{"compound": "Ti2Sn", "space_group": "P6_3/mmc, hexagonal", "system": "In_Sn, dopant: In, 16.7%", "method": "DFT-PBEsol", "lattice constant a [Å]": 4.690, "lattice constant c [Å]": 5.573, "mean distance from the doped site to its 11 nearest neighbours [Å]": 2.911, "change in volume per atom [%]": 0.097}